Computed values

## bare m-HfO2(001) surface, surface Hf atom (bonded to 6 O, and to O of the adsorbate; 1.1 Å below the adsorbate-free surface's top heavy atom) beside intact adsorbed MeOH, coverage = 0.95/nm2
r2SCAN ΔSCF on r2SCAN+rVV10 geometries results
remark: its lab check passed, but had no case like this; the surface is metastable, as it has a lower form; its calibration, in a metal, may not carry over; at best metastable, as a reacted form is lower; less sure for a transition metal in a compound
core-level Hf 4f7/2 binding energy (from the vacuum level of the adsorbate-free surface, calibrated to one measured line): 22.23 eV